Task: estimate the MS-B86bl result for Ga-site Ru (RuGa) in β-gallium(II) sulfide (space group P6$_3$/mmc, No. 194) (1 out of 16) (remark: doubtful: the moment doesn't fit the electron count, so bands are partly filled on this k-mesh).
Answer: M$_{tot}$ per cell 0.875 μ_B and largest single-site spin moment (m$_{max}$) 0.492 μ_B

Q: What does PBEsol give for Ge-site Ga (GaGe) in GeSi$_4$C$_4$Sn (space group I$\bar{4}$, No. 82) (1 out of 4) (remark: doubtful: the moment doesn't fit the electron count, so bands are partly filled on this k-mesh)?
A: The M$_{tot}$ per cell is 0.821 μ_B and the largest single-site spin moment (m$_{max}$) is 0.083 μ_B.

Q: What does PBEsol give for Mn substituting for Cu in AgCu2PSe4 (space group I-42m) (1 in 8)?
A: The M$_{tot}$ per cell is 4.074 μ_B and the largest single-site spin moment (m$_{max}$) is 3.620 μ_B.

Task: estimate the optB88-vdW result for Mg-site Ag (AgMg) in rock-salt magnesium oxide (1 out of 16).
Answer: M$_{tot}$ per cell 1 μ_B and largest single-site spin moment (m$_{max}$) 0.406 μ_B